Compound, Functional, Remark, Dissociation energy at 0 K [eV]
gas-phase dissociation SnMe2I2⁺ (rearranged) → SnMeI2⁺ + CH3, ωB97M-V//ωB97X-D3(BJ), not checked against measurements, 1.41
gas-phase dissociation RhCp(CO)(PH3)⁺ → RhCp(PH3)⁺ + CO, ωB97M-V//ωB97X-D3(BJ), not checked against measurements, 1.64